According to DFT (r2SCAN), rhombohedral Sr3Ir7Ga2 (R-3m) has a ⟨q_Bader⟩(Sr) of 1.35 e, a ⟨q_Bader⟩(Ir) of -0.75 e and a ⟨q_Bader⟩(Ga) of 0.58 e.
According to DFT (r2SCAN), trigonal Ti3TaGa2C2 (P3m1) has a ⟨q_Bader⟩(Ti) of 1.51 e, a ⟨q_Bader⟩(Ta) of 1.30 e, a ⟨q_Bader⟩(Ga) of -0.87 e and a ⟨q_Bader⟩(C) of -2.05 e.
According to DFT (r2SCAN), hexagonal Li6MnSe4 (P63mc) has a ⟨q_Bader⟩(Li) of 0.89 e, a ⟨q_Bader⟩(Mn) of 0.97 e and a ⟨q_Bader⟩(Se) of -1.58 e.
At the DFT (r2SCAN) level, hexagonal ScNi2In (P63/mmc) shows a ⟨q_Bader⟩(Sc) of 1.57 e, a ⟨q_Bader⟩(Ni) of -0.80 e and a ⟨q_Bader⟩(In) of 0.04 e.
According to DFT (r2SCAN), CaScGa3 (Cmcm) has a ⟨q_Bader⟩(Ca) of 1.37 e, a ⟨q_Bader⟩(Sc) of 1.50 e and a ⟨q_Bader⟩(Ga) of -0.95 e.
At the DFT (r2SCAN) level, tetragonal Mg4Au5Ga (P4/mmm) shows a ⟨q_Bader⟩(Mg) of 1.62 e, a ⟨q_Bader⟩(Au) of -1.40 e and a ⟨q_Bader⟩(Ga) of 0.50 e.
According to DFT (r2SCAN), tetragonal ZrTaAs (I4/mmm) has a ⟨q_Bader⟩(Zr) of 1.36 e, a ⟨q_Bader⟩(Ta) of 0.38 e and a ⟨q_Bader⟩(As) of -1.74 e.
According to r2SCAN+rVV10, orthorhombic Cs2TiPo3 (Cmcm) has a ⟨q_Bader⟩(Cs) of 0.76 e, a ⟨q_Bader⟩(Ti) of 1.42 e and a ⟨q_Bader⟩(Po) of -0.98 e.
At the DFT (r2SCAN) level, monoclinic Ag2MnSe3 (C2/c) shows a ⟨q_Bader⟩(Ag) of 0.38 e, a ⟨q_Bader⟩(Mn) of 1.14 e and a ⟨q_Bader⟩(Se) of -0.63 e.
According to DFT (r2SCAN), orthorhombic LaSbO2Se (Cmcm) has a ⟨q_Bader⟩(La) of 2.04 e, a ⟨q_Bader⟩(Sb) of 1.84 e, a ⟨q_Bader⟩(O) of -1.33 e and a ⟨q_Bader⟩(Se) of -1.22 e.
At the DFT (r2SCAN) level, trigonal V5S6 (P-31c) shows a ⟨q_Bader⟩(V) of 1.41 e and a ⟨q_Bader⟩(S) of -1.17 e.
At the DFT (r2SCAN) level, orthorhombic Ba2AuGa5 (Cmcm) shows a ⟨q_Bader⟩(Ba) of 1.27 e, a ⟨q_Bader⟩(Au) of -1.02 e and a ⟨q_Bader⟩(Ga) of -0.30 e.
According to r2SCAN+U, cubic Rb2LiVF6 (Fm-3m) has a ⟨q_Bader⟩(Rb) of 0.90 e, a ⟨q_Bader⟩(Li) of 0.93 e, a ⟨q_Bader⟩(V) of 2.10 e and a ⟨q_Bader⟩(F) of -0.81 e.
According to r2SCAN+rVV10, trigonal GaSiSe3 (P-31m) has a ⟨q_Bader⟩(Ga) of 1.09 e, a ⟨q_Bader⟩(Si) of 1.65 e and a ⟨q_Bader⟩(Se) of -0.91 e.
According to r2SCAN+rVV10, hexagonal ordered Ba0.5Ca0.5Te (P63/mmc) has a ⟨q_Bader⟩(Ba) of 1.38 e, a ⟨q_Bader⟩(Ca) of 1.49 e and a ⟨q_Bader⟩(Te) of -1.43 e.
At the DFT (r2SCAN) level, tetragonal HfPt6Sn (P4/mmm) shows a ⟨q_Bader⟩(Hf) of 2.02 e, a ⟨q_Bader⟩(Pt) of -0.53 e and a ⟨q_Bader⟩(Sn) of 1.19 e.
At the DFT (r2SCAN) level, hexagonal ScIrAl (P-62m) shows a ⟨q_Bader⟩(Sc) of 1.63 e, a ⟨q_Bader⟩(Ir) of -3.34 e and a ⟨q_Bader⟩(Al) of 1.71 e.
According to DFT (r2SCAN), hexagonal Ca3Mg3In2 (P-62m) has a ⟨q_Bader⟩(Ca) of 1.31 e, a ⟨q_Bader⟩(Mg) of 0.37 e and a ⟨q_Bader⟩(In) of -2.51 e.
At the DFT (r2SCAN) level, cubic Mo6RuGa (Pm-3) shows a ⟨q_Bader⟩(Mo) of 0.20 e, a ⟨q_Bader⟩(Ru) of -0.94 e and a ⟨q_Bader⟩(Ga) of -0.28 e.
At the DFT (r2SCAN) level, tetragonal Ta2NbAu2 (I4/mmm) shows a ⟨q_Bader⟩(Ta) of 0.72 e, a ⟨q_Bader⟩(Nb) of 0.28 e and a ⟨q_Bader⟩(Au) of -0.86 e.
At the DFT (r2SCAN) level, orthorhombic ZrNb2Mo2 (Cmcm) shows a ⟨q_Bader⟩(Zr) of 1.08 e, a ⟨q_Bader⟩(Nb) of 0.27 e and a ⟨q_Bader⟩(Mo) of -0.81 e.
At the r2SCAN+rVV10 level, monoclinic Cs4SnSiSe6 (Cm) shows a ⟨q_Bader⟩(Cs) of 0.80 e, a ⟨q_Bader⟩(Sn) of 1.25 e, a ⟨q_Bader⟩(Si) of 2.19 e and a ⟨q_Bader⟩(Se) of -1.11 e.
At the r2SCAN+rVV10 level, Y4NiTe3 (Cmmm) shows a ⟨q_Bader⟩(Y) of 1.65 e, a ⟨q_Bader⟩(Ni) of -2.22 e and a ⟨q_Bader⟩(Te) of -1.46 e.
At the DFT (r2SCAN) level, SrNiZr2N4 (Cmcm) shows a ⟨q_Bader⟩(Sr) of 1.48 e, a ⟨q_Bader⟩(Ni) of 0.74 e, a ⟨q_Bader⟩(Zr) of 2.29 e and a ⟨q_Bader⟩(N) of -1.70 e.